At the PBEsol+DMFT level, Pt-site Al (site 1 of 5) in NbMnPt<sub>14</sub> (P4/mmm, tetragonal) (1 in 28) shows a largest lasting magnetic moment of any d shell in the paramagnetic regime of 3.999 μB and a highest instantaneous on-site magnetic moment of the d electrons of 4.095 μB. According to SevenNet-l3i5 (machine-learned potential), a neutral Ag-on-Pt antisite (site 4 of 4) in Pt9AgCu2 (P4/mmm) (48-atom cell, from the pure elements) has a defect formation enthalpy ΔH<sub>f</sub> of 0.14 eV.